Calculated properties

At the r2SCAN level, indium(III) phosphide (InP) (F-43m) (fully relaxed (111)[11-2] shear deformation) shows an interatomic distance of the most elongated In-P neighbor pair at 17.5% applied shear strain of 2.577 Å, an interatomic distance of the most elongated In-P neighbor pair at 21% applied shear strain of 2.585 Å, an interatomic distance of the most elongated In-P neighbor pair at 24.5% applied shear strain of 2.593 Å, an interatomic distance of the most elongated In-P neighbor pair at 28% applied shear strain of 2.602 Å, an interatomic distance of the most elongated In-P neighbor pair at 31.5% applied shear strain of 2.612 Å and an interatomic distance of the most elongated In-P neighbor pair at 35% applied shear strain of 2.622 Å.